GAM run on Ag3LiPd2Y6 in I4mm, No. 107 finished: computed band gap Eg = 0.00 eV
HSEsol run on Cs2K2P2Zn in R-3m, No. 166, (11-20) in-plane biaxial strain of +1.5%, no out-of-plane cell relaxation finished: computed band gap Eg = 1.43 eV